First-principles data

r2SCAN gives EuRhSi3 (space group I4mm, tetragonal) an E_f of -0.74 eV atom⁻¹. r2SCAN gives Ca2Rh6B3 (space group Pmm2, orthorhombic) an E_f of -0.60 eV atom⁻¹. r2SCAN+rVV10 predicts that CaNi(CN)2 (space group R-3m, rhombohedral) has an E_f of -0.27 eV atom⁻¹. r2SCAN gives Li4SrP2 (space group R-3m, rhombohedral) an E_f of -0.96 eV atom⁻¹. r2SCAN+rVV10 predicts that Bi2CdMnO6 (space group R3, rhombohedral) has an E_f of -1.50 eV atom⁻¹. PBE predicts that Lu3Pt5Si (space group P-62m) has an E_f of -1.17 eV atom⁻¹. r2SCANh gives CuAlGeSe4 (space group I-4, tetragonal) an E_f of -0.61 eV atom⁻¹. r2SCAN predicts that Gd2Sn (space group P6_3/mmc, hexagonal) has an E_f of -0.75 eV atom⁻¹. r2SCAN gives Li5BeAsS2 (space group P3m1, trigonal) an E_f of -1.16 eV atom⁻¹. r2SCAN+U gives Rb2KFeF5 (space group P-42_1m, tetragonal) an E_f of -2.84 eV atom⁻¹. r2SCAN+rVV10 gives Rb4Pb2Ti3O7 (space group P-1, triclinic) an E_f of -2.36 eV atom⁻¹. r2SCAN+rVV10 gives KAuCl2 (space group I4/mcm, tetragonal) an E_f of -1.29 eV atom⁻¹. r2SCAN+U gives Fe2V2O5(PO4)2 (space group C2, monoclinic) an E_f of -2.18 eV atom⁻¹. HSEsol predicts that Rb2ThI6 (space group Fm-3m, cubic) has an E_f of -1.51 eV atom⁻¹. optB86b-vdW gives hexagonal Tm(OH)3 an E_f of -2.06 eV atom⁻¹. r2SCAN gives Mn3RhPd2As3 (space group Amm2) an E_f of -0.45 eV atom⁻¹. r2SCAN+rVV10 gives CoH3AsO6 (space group P2_1, monoclinic) an E_f of -1.14 eV atom⁻¹. r2SCAN+rVV10 predicts that MgInBr3 (space group Pm-3m) has an E_f of -1.25 eV atom⁻¹. r2SCAN+U predicts that Ag2VF6 (space group P-1) has an E_f of -2.24 eV atom⁻¹. r2SCAN gives MnFeO4 (space group P312, trigonal) an E_f of -1.66 eV atom⁻¹. r2SCAN gives CsCeNb2O7 (space group P4/mmm) an E_f of -3.07 eV atom⁻¹. HSEsol gives TlAlSe2 (space group I4/mcm, tetragonal) an E_f of -0.84 eV atom⁻¹. PBE gives Pt7Ga3 (space group C2/m, monoclinic) an E_f of -0.48 eV atom⁻¹. r2SCAN gives Ba2CrRuO6 (space group R-3m, rhombohedral) an E_f of -2.41 eV atom⁻¹.